First-principles data

Compound, Space group, Theory, Result
hexagonal nickel cyanamide, "P6̄m2, No. 187", PBEsol+DMFT, maximum PM-phase persistent d-shell moment 1.703 Bohr magnetons; highest instantaneous on-site magnetic moment of the d electrons 1.791 Bohr magnetons
cubic Mg₂Sc₆O, "Fm3̄m, No. 225", mBEEF, ΔE_f -0.69 eV atom⁻¹
monoclinic VNb₅N₃, "Cm, No. 8", DFT (r2SCAN), electron-phonon coupling constant λ 0.454; electronic mean free path at T = 300 K 4.468 nm
ThCr2Si2-type SrCo₂Si₂, "I4/mmm, No. 139", BEEF-vdW, density of electronic states g(E) within roughly 0.2 eV on either side of the Fermi level 0.496 states/eV per atom